When C6H7CdI2NO (space group P-1) is calculated with r2SCAN+rVV10, the Pugh's ductility index (B/G) is 2.19, the longitudinal speed of sound is 2.44 km/s, the S-wave velocity VS is 1.30 km/s, the average speed of sound is 1.45 km/s, the TD is 176 K and the minimum lattice thermal conductivity is 0.47 W/(m K).
We ran r2SCAN+rVV10 on Be1 Cs1 Se3 V1 (space group Cmcm) and found that its net magnetization is 0.00 Bohr magnetons per atom.